Crystal & Space group & Method & Result \\
\hline
Ba2AgAu & P21/m & r2SCAN & interband ε2 (0.5 eV) 51; interband ε2 (0.75 eV) 38; interband ε2 (1 eV) 29; interband ε2 (1.25 eV) 20; interband ε2 (1.5 eV) 14; interband ε2 (2 eV) 9.0 \\
Ag$_2$YbGd & Fm$\bar{3}$m & r2SCAN & interband ε2 (0.5 eV) 77; interband ε2 (0.75 eV) 44; interband ε2 (1 eV) 22; interband ε2 (1.25 eV) 17; interband ε2 (1.5 eV) 12; interband ε2 (2 eV) 5.9 \\
Ag5Zn2Sn & Immm & r2SCAN & interband ε2 (3 eV) 6.5; interband ε2 (5 eV) 3.6 \\
CaNiGaSi & R3m & r2SCAN & interband ε2 (0.5 eV) 37; interband ε2 (0.75 eV) 19; interband ε2 (1 eV) 16; interband ε2 (1.25 eV) 13; interband ε2 (1.5 eV) 9.9; interband ε2 (2 eV) 10 \\
Ir$_4$La$_2$SbAs$_3$ & P$\bar{4}$m2 & r2SCAN & interband ε2 (0.5 eV) 42; interband ε2 (0.75 eV) 22; interband ε2 (1 eV) 21; interband ε2 (1.25 eV) 20; interband ε2 (1.5 eV) 18; interband ε2 (2 eV) 17 \\
In$_4$Pd$_2$Rh & I4/mmm & r2SCAN & interband ε2 (3 eV) 11; interband ε2 (5 eV) 7.3 \\
InAgSe$_2$ & R3m & r2SCAN+rVV10 & interband ε2 (0.5 eV) 4.7; interband ε2 (0.75 eV) 3.1; interband ε2 (1 eV) 2.1; interband ε2 (1.25 eV) 2.0; interband ε2 (1.5 eV) 2.2; interband ε2 (2 eV) 4.0 \\
Mg3Cu8In & R3m & r2SCAN & interband ε2 (0.5 eV) 139; interband ε2 (0.75 eV) 38; interband ε2 (1 eV) 14; interband ε2 (1.25 eV) 8.0; interband ε2 (1.5 eV) 6.7; interband ε2 (2 eV) 14 \\
Chevrel-phase Mo$_6$NdSe$_8$ & - & r2SCAN & interband ε2 (3 eV) 13; interband ε2 (5 eV) 13 \\
CuRu$_4$Nb$_3$ & I4/mmm & r2SCAN & interband ε2 (3 eV) 35; interband ε2 (5 eV) 14 \\
Al$_2$GaAg$_3$ & P2$_1$/m & r2SCAN & interband ε2 (3 eV) 13; interband ε2 (5 eV) 2.9 \\
ZrGaSe & I4/mmm & r2SCAN & interband ε2 (0.5 eV) 17; interband ε2 (0.75 eV) 10; interband ε2 (1 eV) 6.4; interband ε2 (1.25 eV) 5.0; interband ε2 (1.5 eV) 13; interband ε2 (2 eV) 14 \\
Zn$_5$AuAg$_2$ & I4/mmm & r2SCAN & interband ε2 (3 eV) 11; interband ε2 (5 eV) 2.7 \\
Hf3AuN2 & P6_3/mmc, No. 194 & r2SCAN & interband ε2 (0.5 eV) 53; interband ε2 (0.75 eV) 60; interband ε2 (1 eV) 47; interband ε2 (1.25 eV) 28; interband ε2 (1.5 eV) 24; interband ε2 (2 eV) 15 \\
Rh$_2$Mg$_2$Y & P4/mbm & r2SCAN & interband ε2 (0.5 eV) 21; interband ε2 (0.75 eV) 29; interband ε2 (1 eV) 39; interband ε2 (1.25 eV) 27; interband ε2 (1.5 eV) 21; interband ε2 (2 eV) 22 \\
PtNiFe$_4$ & Pmmm & r2SCAN & interband ε2 (3 eV) 14; interband ε2 (5 eV) 6.3 \\
Sn$_3$AuCa$_4$ & P4/mmm & r2SCAN & interband ε2 (3 eV) 8.3; interband ε2 (5 eV) 6.1 \\
IrRh$_3$La$_2$Si$_4$ & P$\bar{4}$m2 & r2SCAN & interband ε2 (3 eV) 13; interband ε2 (5 eV) 8.8 \\
Sr2AuSn & P4/mmm & r2SCAN & interband ε2 (0.5 eV) 35; interband ε2 (0.75 eV) 20; interband ε2 (1 eV) 14; interband ε2 (1.25 eV) 14; interband ε2 (1.5 eV) 12; interband ε2 (2 eV) 13 \\
AlMg$_5$La$_6$ & Cmmm & r2SCAN & interband ε2 (0.5 eV) 42; interband ε2 (0.75 eV) 29; interband ε2 (1 eV) 34; interband ε2 (1.25 eV) 35; interband ε2 (1.5 eV) 30; interband ε2 (2 eV) 20 \\
Zr5MoZn4 & P4/mmm & r2SCAN & interband ε2 (0.5 eV) 63; interband ε2 (0.75 eV) 42; interband ε2 (1 eV) 35; interband ε2 (1.25 eV) 28; interband ε2 (1.5 eV) 24; interband ε2 (2 eV) 21 \\
InCa$_4$GeN$_2$ & Amm2 & r2SCAN & interband ε2 (3 eV) 11; interband ε2 (5 eV) 5.3 \\
Y$_6$SrTe$_8$ & Fm$\bar{3}$m & r2SCAN+rVV10 & interband ε2 (3 eV) 5.9; interband ε2 (5 eV) 7.2 \\
Al$_3$CuIr$_2$ZrHf$_2$ & Amm2 & r2SCAN & interband ε2 (3 eV) 16; interband ε2 (5 eV) 10 \\